Simulation summary

| Compound | Symmetry | Case | experimental value | Method | Remark | Result |
|---|---|---|---|---|---|---|
| BaMg2SeS2 | Immm | - | - | PBEsol | - | highest zone-center phonon frequency of the computed cell 316.2 cm-1; mixing enthalpy with respect to Immm BaMg2S3 and Immm BaMg2Se3 -9.398 meV atom⁻¹ |
| Al4P2AsSb | P-4m2 | - | - | PET-OMat-S (machine-learned potential) | - | C44 47.44 GPa; Poisson's ratio (Voigt–Reuss–Hill average) 0.266; empirically estimated Vickers hardness 5.692 GPa; speed of sound (longitudinal, polycrystalline) 6.061 km s⁻¹; transverse sound velocity vt of the polycrystalline aggregate 3.422 km s⁻¹; θD from elastic constants 394.9 K |
| SiGe5 | P-4m2, no. 115 | - | - | PET-OMAD-S (machine-learned potential) | - | V/N 22.2 Å^3/atom |
| Y2Pt2Zn | Immm | - | - | PBEsol | - | V/N 20.0 Å^3/atom |
| NbTa2 | Fd-3m | on the lattice of ZrTa2 | - | SCAN | - | near-Fermi-level density of states (DOS, window half-width ≈ 0.2 eV) 1.317 states/eV per atom |
| AgTlGeSe4 | I-4, no. 82 | - | - | PBEsol0 | - | theoretical band gap 1.67 eV |
| Sr-Ba-Ga compound Sr2BaGa | P4mm, no. 99 | - | - | SevenNet-0 (machine-learned potential) | without LO-TO splitting | highest Γ-point phonon frequency 99 cm-1 |
| Nb-Ti-Mo compound NbTi4Mo | P3m1, no. 156 | - | - | HISS | - | theoretical band gap 0.00 eV |
| VMo2N3 | R32 | - | - | PET-OMAD-S (machine-learned potential) | - | V/N 9.4 Å^3/atom |
| AuAg2In | I-4m2 | - | - | PBEsol | - | V/N 17.8 Å^3/atom |
| Zr-Mo-Au compound Zr2MoAu | Fm-3m, no. 225 | +1% biaxial strain parallel to (001) | - | r²SCAN | without LO-TO splitting | highest Γ-point phonon frequency 195 cm-1 |
| Al2BAs3 | I-4m2, no. 119 | - | - | r²SCAN | - | θD from elastic constants 454.5 K |
| InBPAs | Pmm2, no. 25 | - | - | LAK | - | V/N 19.7 Å^3/atom |
| ordered Ga0.75Al0.25N | Amm2, no. 38 | +1.5% uniaxial strain parallel to [001] | - | HSE06+BSE | - | index of refraction at 589 nm (excitons included) 2.396 |
| Mn-Ga compound Mn5Ga | Cmmm, no. 65 | - | - | PBEsol | - | bulk elastic modulus 225 GPa |
| Sc-Ni-Cu-Zn compound ScNiCuZn | F-43m, no. 216 | - | - | PET-OMat-S (machine-learned potential) | - | polycrystalline shear modulus in the Voigt-Reuss-Hill approximation 27.61 GPa; E_Hill 76.51 GPa; C11 128.5 GPa; C12 103.1 GPa; C44 46.12 GPa; Poisson's ratio (Voigt–Reuss–Hill average) 0.386 |
| titanium rhodium germanide (TiRhGe) | P63/mmc, no. 194 | - | - | r²SCAN | - | near-Fermi-level density of states (DOS, window half-width ≈ 0.2 eV) 0.591 states/eV per atom; orientationally averaged unscreened plasma frequency 5.816 eV; in-plane Drude plasma frequency 4.098 eV; ωp ∥ c 8.239 eV; directionally averaged resistivity–mean free path product 8.634 10⁻¹⁶ Ω m²; ab-plane ρ × λ 17.31 10⁻¹⁶ Ω m² |
| niobium molybdenum arsenide (NbMoAs2) | P3m1, no. 156 | - | - | PBEsol | - | V/N 16.4 Å^3/atom |
| BaPb3S4 | Cmmm | - | - | LDA | - | theoretical band gap 0.79 eV |
| MgSnO3 | Pm-3m | - | - | HSE06 | - | mass per unit volume 5.050 g cm⁻³; mean distance to the closest neighbouring atom 2.152 Å; unit-cell parameter a 3.975 Å; mean distance d_avg of the 12 nearest atoms from the Mg site 2.811 Å |
| B-vanadia | - | - | V2O5 (Pmmn): electronic permittivity = 4, refractive index = 2.42 | r²SCAN | - | wavenumber of the lowest-lying optical phonon at the Brillouin zone centre (negative if imaginary) 103.4 cm-1; mean electronic dielectric constant ε∞ 7.941; direction-averaged n(0) 2.818 |
| In3NSb2 | P3m1, no. 156 | - | - | PET-MAD-S 1.6 (machine-learned potential) | without LO-TO splitting | highest Γ-point phonon frequency 513 cm-1 |
| yttrium silver indium selenide (Y3Ag4InSe8) | C2/m, no. 12 | - | - | PBEsol | - | mass per unit volume 5.147 g cm⁻³; mean distance to the closest neighbouring atom 2.525 Å; unit-cell parameter a 14.40 Å; b-axis lattice constant 8.271 Å; lattice constant c 9.299 Å; conventional-cell β 122.7 deg |
| Ti-Rh-Pt-Au compound TiRhPtAu | Pmmm, no. 47 | - | - | HSE06 | - | theoretical band gap 0.00 eV |
| Pb3ZnSTe3 | Amm2 | - | - | HSE06 | - | V/N 32.5 Å^3/atom |
| La-Ni-Cu-Ga compound LaNiCuGa | R3m, no. 160 | -3% uniaxial strain parallel to [1-100] | - | PBEsol | without LO-TO splitting | highest Γ-point phonon frequency 260 cm-1 |
| Rb2MgSiSe4 | I-42m, no. 121 | using the Rb2MgSiS4 cell parameters | - | HSE06 | - | theoretical band gap 3.86 eV |
| W-Rh-Cu compound WRh2Cu | I4/mmm, no. 139 | - | - | LDA | - | near-Fermi-level density of states (DOS, window half-width ≈ 0.2 eV) 0.442 states/eV per atom; average electron speed at the Fermi level 5.657 10⁵ m/s |
| cobalt zirconium germanide (Co2ZrGe2) | I4/mmm, no. 139 | - | - | PET-OMat-S (machine-learned potential) | - | C44 71.69 GPa; Poisson's ratio (Voigt–Reuss–Hill average) 0.310; speed of sound (longitudinal, polycrystalline) 5.570 km s⁻¹; transverse sound velocity vt of the polycrystalline aggregate 2.925 km s⁻¹; θD from elastic constants 397.2 K |
| Cu-Ga compound CuGa7 | Fm-3m, no. 225 | - | - | PET-OMat-S (machine-learned potential) | - | ΔEf 0.06 eV per atom |
| lanthanum phosphide (La3P2) | C2/m, no. 12 | - | - | PBEsol | - | V/N 30.8 Å^3/atom |
| silver rhodium selenide (AgRhSe2) | R-3m, no. 166 | - | - | HSE06 | - | theoretical lowest direct bandgap 1.220 eV; C11 128.8 GPa; C12 66.04 GPa; C13 57.29 GPa; C33 97.43 GPa; C44 0.85 GPa |